Calculated properties

When the R-3m TlErS$_2$ (0001)/Amm2 barium titanate (100) heterointerface is calculated with r2SCAN+rVV10 with HSE06 band edges (remark: 4f levels left out), the barrier height for holes going from TlErS$_2$ to BaTiO$_3$ is 3.08 eV and the barrier height for electrons going from BaTiO$_3$ to TlErS$_2$ is 1.38 eV.
We ran r2SCAN+rVV10 on the 2D heterostructure PtSeS/SnSb$_2$Te$_4$ and found that its interlayer binding energy is 16.0 meV Å⁻², its interlayer distance is 3.31 Å and its interlayer dipole step is 0.420 eV.
When the Pm-3m strontium zirconate (100)/I4$_1$/amd hafnium silicate (110) heterointerface is calculated with r2SCAN+rVV10 with HSE06 band edges, the barrier height for holes going from SrZrO$_3$ to HfSiO$_4$ is 1.47 eV and the barrier height for electrons going from HfSiO$_4$ to SrZrO$_3$ is -0.970 eV.
We ran r2SCAN+rVV10 on a F-43m gallium phosphide (111)B/R-3m yttrium oxyfluoride (0001) junction and found that its interfacial work of separation is 0.501 J m-2, its shortest interatomic distance across the interface is 1.92 Å and its dipole potential step across the interface is 0.662 eV.
We ran HSE06 with spin-orbit coupling where it matters, at 300 K on ordered ZnSe$_{0.75}$S$_{0.25}$ (R3m) and found that its density of states effective mass of holes calculated with the HSE06 hybrid functional is 0.64 m_e.
We ran HSE06 + SOC on the Ga$_{0.6875}$In$_{0.3125}$As/Al$_{0.25}$Ga$_{0.75}$As$_{0.75}$Sb$_{0.25}$ heterojunction (substrate: GaAs(001)) and found that its barrier height for electrons going from Ga0.6875In0.3125As to Al0.25Ga0.75As0.75Sb0.25 is 0.535 eV, its barrier height for holes going from Ga0.6875In0.3125As to Al0.25Ga0.75As0.75Sb0.25 is -0.148 eV, its computed band gap E$_g$ of Ga0.6875In0.3125As is 0.878 eV and its computed band gap E$_g$ of Al$_{0.25}$Ga$_{0.75}$As$_{0.75}$Sb$_{0.25}$ is 1.27 eV.
When Zr3Ti on amorphous SiO2 is calculated with r2SCAN with HSE06 band edges (remark: a learned potential made the glass; doubtful), the Φ$_{Bp}$ is 5.69 eV.
We ran r2SCAN+rVV10 on Fm-3m Rb2Se(110) on I-42d CuInS2(110) and found that its interfacial work of separation is 0.821 J m-2, its shortest interatomic distance across the interface is 2.57 Å and its dipole potential step across the interface is -2.40 eV.
When Fm-3m Cu(110) on P-3m1 MgCl2(0001) is calculated with r2SCAN+rVV10, the shortest interatomic distance across the interface is 2.82 Å and the dipole potential step across the interface is 0.942 eV.
We ran r2SCAN+rVV10 with HSE06 band edges on the R3m barium titanate (11-20)/I-42m copper tungsten sulfide (001) heterointerface and found that its barrier height for holes going from BaTiO$_3$ to Cu$_2$WS$_4$ is -0.687 eV and its barrier height for electrons going from Cu$_2$WS$_4$ to BaTiO$_3$ is 0.678 eV.
We ran r2SCAN+rVV10 on a Pnma dinickel germanide (001)/Ama2 Sr$_2$GeSe$_4$ (010) junction (remark: this method failed a lab check: work of separation) and found that its interfacial work of separation is 1.21 J m-2.
When a P6$_3$/mmc lanthanum (0001)/Im-3m tungsten (111) junction is calculated with r2SCAN+rVV10, the interfacial work of separation is 3.30 J m-2, the shortest interatomic distance across the interface is 2.72 Å and the contact potential difference is -0.939 eV.
When a Fd-3m ZrW$_2$ (110)/Fm-3m aluminum (110) junction is calculated with r2SCAN+rVV10, the interfacial work of separation is 4.38 J m-2, the shortest interatomic distance across the interface is 2.59 Å and the contact potential difference is -0.0483 eV.
When P4/nmm BiOBr(001) on P63/m PrBr3(10-11) is calculated with r2SCAN+rVV10, the interfacial work of separation is 0.211 J m-2, the shortest interatomic distance across the interface is 3.49 Å and the dipole potential step across the interface is -0.360 eV.
We ran r2SCAN+rVV10 with HSE06 band edges on the Pm-3m potassium magnesium fluoride (110)/I-42d copper gallium sulfide (101) heterointerface and found that its barrier height for holes going from KMgF$_3$ to CuGaS$_2$ is -5.92 eV and its barrier height for electrons going from CuGaS$_2$ to KMgF$_3$ is 1.70 eV.
We ran HSE06 + SOC on Zn0.25Cd0.75Se/Cd0.125Mg0.875Se0.4375Te0.5625 on Zn0.25Cd0.75Se(001) and found that its barrier height for electrons going from Zn$_{0.25}$Cd$_{0.75}$Se to Cd$_{0.125}$Mg$_{0.875}$Se$_{0.4375}$Te$_{0.5625}$ is 1.19 eV, its barrier height for holes going from Zn$_{0.25}$Cd$_{0.75}$Se to Cd$_{0.125}$Mg$_{0.875}$Se$_{0.4375}$Te$_{0.5625}$ is -0.241 eV, its computed band gap E$_g$ of Zn$_{0.25}$Cd$_{0.75}$Se is 1.54 eV and its computed band gap E$_g$ of Cd$_{0.125}$Mg$_{0.875}$Se$_{0.4375}$Te$_{0.5625}$ is 2.48 eV.
When a P6$_3$/mmc vanadium aluminum carbide (0001)/Pbcn divanadium carbide (010) junction is calculated with r2SCAN+rVV10, the interfacial work of separation is 5.20 J m-2, the shortest interatomic distance across the interface is 2.05 Å and the contact potential difference is 1.16 eV.
When Al2 O7 Sb2 Sr1 (R32) is calculated with r2SCAN, harmonic, the lowest zone-centre optical mode frequency calculated with r2SCAN (negative if imaginary) is 53 cm-1, the frequency of the top phonon branch at Γ at the r2SCAN level, ignoring LO-TO splitting is 981 cm-1, the lowest cell-doubling phonon frequency (r2SCAN, negative if imaginary) is 33 cm-1, the softest unstable phonon frequency calculated with the r2SCAN functional (negative, or 0 if there is none) is 0 cm-1, the upper limit of the r2SCAN phonon spectrum is 1006 cm-1 and the r²SCAN mean phonon frequency is 380 cm-1.
When a C2/c bismuth dioxide (11-1)/P4$_2$/mnm tin dioxide (110) junction is calculated with r2SCAN+rVV10, the interfacial work of separation is 0.705 J m-2, the shortest interatomic distance across the interface is 2.08 Å and the dipole potential step across the interface is -1.60 eV.
We ran an optimally tuned hybrid (PBE-based) on La2 O4 Zn1 (Cmce) and found that its tuned amount of Fock exchange in the short range is 22.6 % and its position variance ⟨r²⟩ − ⟨r⟩² of the tuning Wannier function is 1.46 Å².
We ran r2SCAN+rVV10 on a Fm-3m lead (111)/P6$_3$/mmc scandium oxysulfide (0001) junction (remark: this method failed a lab check: work of separation) and found that its interfacial work of separation is 0.432 J m-2.
When Ga1 Sc5 Te4 (I4/m) is calculated with r2SCAN+rVV10, the W$_{adh}$ with MgO(001) (DFT, r²SCAN+rVV10) is 0.70 J m-2, the excess energy per unit area of the interface with MgO(001) (r²SCAN with rVV10 nonlocal correlation) is 1.19 J m-2 and the ratio of work of adhesion to work of cohesion for the interface with MgO(001) (DFT, r2SCAN+rVV10) is 0.56.
We ran r2SCAN+rVV10 on a Fm-3m lead selenide (100)/Pnma Sr$_3$GeO (010) junction and found that its interfacial work of separation is 0.884 J m-2, its shortest interatomic distance across the interface is 2.21 Å and its dipole potential step across the interface is 1.33 eV.
When I4$_1$/amd tin (100)/P-3m1 CaMg$_2$As$_2$ (0001), coincidence cell 3 is calculated with r2SCAN+rVV10 with HSE06 band edges (remark: this method failed a lab check: a barrier's change between two metals on one substrate), the Φ$_{Bn}$ is 1.39 eV and the Φ$_{Bp}$ is 0.450 eV.
When Pbcn CaB2O4(001) on Pm-3m BaSnO3(110) is calculated with r2SCAN+rVV10, the interfacial work of separation is 0.941 J m-2, the shortest interatomic distance across the interface is 1.46 Å and the dipole potential step across the interface is 0.0650 eV.
When the potassium niobate/potassium tantalate heterojunction (substrate: KNbO$_3$(001)) is calculated with a dielectric-dependent hybrid + SOC (remark: this method failed a lab check: barrier for electrons), the barrier height for electrons going from KNbO$_3$ to KTaO$_3$ is 0.661 eV.
When the (012) surface of CaEuAgSi3 (Fmmm) is calculated with r2SCAN, the E$_{surf}$ is 0.96 J m-2.
We ran r2SCAN+rVV10 on an I4/mmm Ca$_4$P$_2$O (001)/P2$_1$/m hafnium triselenide (001) junction and found that its interfacial work of separation is 0.674 J m-2, its shortest interatomic distance across the interface is 2.96 Å and its dipole potential step across the interface is -1.53 eV.
We ran r2SCAN+rVV10 on a Fm-3m niobium nitride (100)/P6$_3$mc beryllium oxide (10-10) junction (remark: this method failed a lab check: work of separation) and found that its interfacial work of separation is 0.892 J m-2.
When a P2/c yttrium tantalate (010)/Fd-3m silicon (111) junction is calculated with r2SCAN+rVV10, the shortest interatomic distance across the interface is 1.71 Å.
We ran r2SCAN+rVV10 on a Fm-3m silver (111)/P6$_3$/mmc AlTi$_4$N$_3$ (0001) junction and found that its interfacial work of separation is 3.65 J m-2, its shortest interatomic distance across the interface is 2.87 Å and its contact potential difference is -0.498 eV.
We ran r2SCAN+rVV10 on an I4/mmm calcium peroxide (001)/P2$_1$3 RuGe (100) junction and found that its interfacial work of separation is 2.71 J m-2, its shortest interatomic distance across the interface is 1.81 Å and its dipole potential step across the interface is 0.0229 eV.